Simulation summary

Crystal; Space group; System; Method; Result; measured
YCuSi; P4/nmm; -; DFT-HSE06; average DOS within approximately ±0.4 eV of the Fermi level 0.258 states/eV per atom; -
TiPt₂Ga; Pmmn; neutral vacant gallium site, periodic cell with 32 atoms; DFT-PBEsol; average DOS within approximately ±0.4 eV of the Fermi level 0.534 states/eV per atom; -
A15 V₃Ge; Pm3̄n; arsenic dopant on a germanium site, sublattice concentration 1/8; BEEF-vdW; average DOS within approximately ±0.4 eV of the Fermi level 1.278 states/eV per atom; -
Nb₂Mo₃Si₁₀; Fmmm; neutral silicon antisite on the molybdenum site (site 1 of 2), periodic cell with 45 atoms; HISS; average DOS within approximately ±0.4 eV of the Fermi level 0.157 states/eV per atom; -
Ag₃GaBi₃S₈; R3̄m; -; v2-sregTM; average DOS within approximately ±0.4 eV of the Fermi level 0.291 states/eV per atom; -
γ-TiAl; P4/mmm; Mg substituting for Al, 25% Mg; DFT-PBEsol; average DOS within approximately ±0.4 eV of the Fermi level 0.966 states/eV per atom; -
MgLa₂Zn₃Al₄; P4̄m2; neutral vacant aluminum site (site 3 of 3), periodic cell with 30 atoms; DFT-PBEsol; average DOS within approximately ±0.4 eV of the Fermi level 0.442 states/eV per atom; -
Au₄In₂Sb; P2₁/m; neutral vacant gold site (10-fold site), periodic cell with 28 atoms; rev-vdW-DF2; average DOS within approximately ±0.4 eV of the Fermi level 0.402 states/eV per atom; -
Hf₅TiNbN₇; R3m; -; DFT (LDA); average DOS within approximately ±0.4 eV of the Fermi level 0.345 states/eV per atom; -
Y₆SiS₅; C2/m; bismuth dopant on an yttrium site (site 1 of 2), sublattice concentration 1/18; DFT-PBEsol; average DOS within approximately ±0.4 eV of the Fermi level 0.356 states/eV per atom; -
L10 manganese aluminum; -; -; DFT-HSE06; "average DOS within approximately ±0.4 eV of the Fermi level 0.397 states/eV per atom; spin polarization P close to the Fermi level -46.79 %; largest on-site spin moment 3.666 Bohr magnetons"; MnAl (τ, P4/mmm): ordered moment 1.94 μB (for Mn)
Fe₄PdNi₇; Cmmm; -; DFT-HSE06; "average DOS within approximately ±0.4 eV of the Fermi level 0.294 states/eV per atom; spin polarization P close to the Fermi level -30.86 %; largest on-site spin moment 3.313 Bohr magnetons"; -